First-principles data

crystal; symmetry; theory; remark; energy of mixing ΔE_mix (reference states: PbGa₂O₄ and PbAl₂O₄, both in space group Ama2) [meV per atom]
PbAlGaO4; Cc; DFT (LDA); doubtful: it includes the strain energy of another functional's geometry; 5.389